Computed values

* intermetallic Co5Ni (Cmmm): SevenNet-0 (machine-learned potential) bulk modulus K 151 GPa
* MgMn2C (magnesium manganese carbide) (R3m): DFT-PBEsol magnetization M 0.93 Bohr magnetons per atom